1. Cu3BeTe4 [I-42m], spin-orbit: if heavy: the Boltzmann equation for a metal (r2SCAN, scaled by Ziman's formula, with PBEsol's spin-orbit correction) Ziman resistivity ρ$_{e}$-ph at T = 77 K (r²SCAN plus SOC correction, if any) 7.38 μΩ-cm
2. SrZrSb [P4/nmm], spin-orbit: if heavy: the Boltzmann equation for a metal (r2SCAN, scaled by Ziman's formula, with PBEsol's spin-orbit correction) Ziman resistivity ρ$_{e}$-ph at T = 77 K (r²SCAN plus SOC correction, if any) 6.04 μΩ-cm
3. In$_{2}$SbTe [R$\bar{3}$m], spin-orbit: if heavy: the Boltzmann equation for a metal (r2SCAN, scaled by Ziman's formula, with PBEsol's spin-orbit correction) Ziman resistivity ρ$_{e}$-ph at T = 77 K (r²SCAN plus SOC correction, if any) 2.99 μΩ-cm
4. PSTaW [Pmm2], spin-orbit: if heavy: the Boltzmann equation for a metal (r2SCAN, scaled by Ziman's formula, with PBEsol's spin-orbit correction) Ziman resistivity ρ$_{e}$-ph at T = 77 K (r²SCAN plus SOC correction, if any) 3.31 μΩ-cm
5. OSnTi$_{3}$ [Cmcm]: the Boltzmann equation for a metal (r2SCAN, scaled by Ziman's formula, with PBEsol's spin-orbit correction) Ziman resistivity ρ$_{e}$-ph at T = 77 K (r²SCAN plus SOC correction, if any) 11.72 μΩ-cm
6. K$_{2}$Mo$_{2}$O$_{12}$ReW [R$\bar{3}$m], spin-orbit: if heavy: the Boltzmann equation for a metal (r2SCAN, scaled by Ziman's formula, with PBEsol's spin-orbit correction) Ziman resistivity ρ$_{e}$-ph at T = 77 K (r²SCAN plus SOC correction, if any) 1.11 μΩ-cm
7. Lu$_{4}$Sb$_{3}$Se [Cmmm], spin-orbit: if heavy: the Boltzmann equation for a metal (r2SCAN, scaled by Ziman's formula, with PBEsol's spin-orbit correction) Ziman resistivity ρ$_{e}$-ph at T = 77 K (r²SCAN plus SOC correction, if any) 4.04 μΩ-cm
8. B$_{2}$Ta$_{5}$W$_{4}$ [Cmmm], spin-orbit: if heavy: the Boltzmann equation for a metal (r2SCAN, scaled by Ziman's formula, with PBEsol's spin-orbit correction) Ziman resistivity ρ$_{e}$-ph at T = 77 K (r²SCAN plus SOC correction, if any) 1.21 μΩ-cm